Hg1 La1 [P4/mmm], substitutional Zn on the Hg site, +3% (001) epitaxial strain, dopant fraction 1/16; DFT-PBEsol; a 3.957 Å; lattice parameter c 3.650 Å; average of the 14 shortest interatomic distances from the doping site 3.527 Å; change in average atomic volume -0.461 %